Compound; Space group; System; Functional; Result
KYTe2; R-3m; interstitial H; r2SCAN+rVV10; "binding energy (BE) of one additional H atom -1.61 eV; excess volume of the cell with one added H atom over the pristine cell 2.7 Å³; M_tot(host cell + one H atom) − M_tot(host cell) 1 μB"
Ba2Ca2Bi2O; I4/mmm, #139; (001) slab, atoms: as cut; r2SCAN+rVV10; "E_vac − E_VBM (semilocal DFT) 2.59 eV; electron affinity E_ea calculated with a semilocal XC functional 1.95 eV"